Calculated properties

formula & system & theory & remark & core-level Ta 4f7/2 binding-energy shift (relative to the substrate's own line) [eV] \\
\hline
clean c-TaN(100) with a distorted structure & surface Ta atom (bonded to H and 5 N; 0.7 Å below the adsorbate-free surface's top heavy atom; one of 2 alike) beside intact adsorbed SiH2(NEt2)2, adsorbed at an areal density of 0.65/nm² & RPBE ΔSCF on r²SCAN+rVV10 geometries & its lab check passed, but had no case like this; the thin slab distorts; the surface is metastable, as it has a lower form; the slab is probably too thin, so it may be 0.4 eV off & -0.32 \\